Calculated properties

Pb2AlTaO6 (#123), on the lattice of Pb2FeTaO6 | r2SCAN | onset of the high-absorption region (α ≥ 10/μm) 3.717 eV | power reflection coefficient at 589 nm 19.39 % | n at 589 nm 2.574 | extinction coefficient k at 589 nm 0.000 | n at 193 nm 2.236 | extinction coefficient k at 193 nm 1.744